First-principles data

Q: What does r2SCAN+rVV10 give for a single Ru adatom on Cu(111) with Au in a quarter of its top layer (remark: this method missed its lab check on metal adatoms; the added element's arrangement is assumed)?
A: The adsorption energy relative to the free atom (negative = bound) is -3.461 eV.